Computed values

Q: What does LDA give for hexagonal TiMoSe4 in #187 (uniaxially strained by -1% along [0001]) (remark: doubtful)?
A: The mean density of states in a window of roughly ±0.2 eV centred on E_F is 0.238 states/eV per atom.

Task: estimate the RPBE result for In3GaSb4 in P3m1 (remark: doubtful).
Answer: mean density of states in a window of roughly ±0.2 eV centred on E_F 0.025 states/eV per atom

Q: What does LDA give for Li2Br3 in R-3c (at 6 GPa)?
A: The mean density of states in a window of roughly ±0.2 eV centred on E_F is 0.878 states/eV per atom.

Q: What does r²SCAN give for TaWMoP3 in P3m1?
A: The mean density of states in a window of roughly ±0.2 eV centred on E_F is 0.427 states/eV per atom.

Q: What does WC give for hexagonal Ti3Bi in #194?
A: The mean density of states in a window of roughly ±0.2 eV centred on E_F is 1.500 states/eV per atom.

Q: What does GGA-PBE give for orthorhombic Sb2TiFeO6 in #25 (remark: not the ground state)?
A: The mean density of states in a window of roughly ±0.2 eV centred on E_F is 0.224 states/eV per atom, the spin polarization near the Fermi level is -81.21 % and the largest local magnetic moment (spin contribution) is 3.644 μB.

Q: What does GGA-PBE give for tetragonal TaNbP2 in #123 (remark: doubtful)?
A: The mean density of states in a window of roughly ±0.2 eV centred on E_F is 0.707 states/eV per atom and the average Fermi velocity is 6.129 10⁵ m/s.

Q: What does r²SCAN give for YNi2B2C in I4/mmm?
A: The mean density of states in a window of roughly ±0.2 eV centred on E_F is 0.465 states/eV per atom.

Task: estimate the LDA result for orthorhombic Zr2TaNbN4 in #25 (+2% biaxial (001) strain at constant perpendicular cell length).
Answer: mean density of states in a window of roughly ±0.2 eV centred on E_F 0.342 states/eV per atom

Q: What does LDA (VWN) give for TiMo7 in P2/m (+1.8% shear strain between [100] and [010])?
A: The mean density of states in a window of roughly ±0.2 eV centred on E_F is 0.554 states/eV per atom.

Task: estimate the GGA-PBEsol result for orthorhombic CaPtCdSn in #38 (+3% (010) biaxial strain).
Answer: mean density of states in a window of roughly ±0.2 eV centred on E_F 0.401 states/eV per atom, strain energy per atom 11.61 meV/atom and half-trace of the in-plane stress tensor (compression negative) 2.650 GPa

Task: estimate the r²SCAN result for AlBNP in Pmm2.
Answer: mean density of states in a window of roughly ±0.2 eV centred on E_F 0.149 states/eV per atom